uncovered (111) face of rhodium, surface Rh atom (bonded to 9 Rh, and to N of the adsorbate; 0.1 Å above the adsorbate-free surface's top heavy atom) beside intact adsorbed aniline, at a coverage of 1.01/nm² / r²SCAN+rVV10 / Rh-Rh bond length (min) 2.65 Å / upper end of the Rh–Rh bond-length range 2.76 Å / Rh–N bond length to the adsorbate 2.17 Å